Simulation summary

| compound | symmetry | case | functional | remark | result |
|---|---|---|---|---|---|
| AuCuGa2Te2Se2 | C2 | - | PET-MAD-S 1.6+D3(BJ) (machine-learned potential) | - | G_VRH 19.34 GPa; E_VRH 52.38 GPa; highest phonon frequency at q = 0 for the cell used in the calculation 239.1 cm⁻¹; mixing energy relative to AuCuGa2Te4 and AuCuGa2Se4 in the I-42m structure 6.897 meV per atom; polycrystalline Poisson's ratio ν (Hill average) 0.354; isotropic aggregate V_P 3.585 km/s |
| Na3O4F | I4/mmm | - | DFT-r2SCAN | without LO-TO splitting | highest optical phonon frequency at Γ 1209 cm⁻¹ |
| ordered Si0.5Sn0.5 | Pmma | - | DFT-PBEsol | - | Debye temperature from elastic constants 297.1 K |
| ordered Cd0.25Zn0.75O | P-4m2 | +0.5% axial strain in the [001] direction | DFT-HSE06 | - | atomic volume 12.9 A^3/atom |